DFT results

Sr$_{2}$TaNO$_{3}$ (space group Immm), at 8 GPa
functional: hybrid DFT (HSE06)
first-shell Sr bond distance (max.): 2.813 Å
relative change in volume ΔV/V$_{0}$: -4.690 %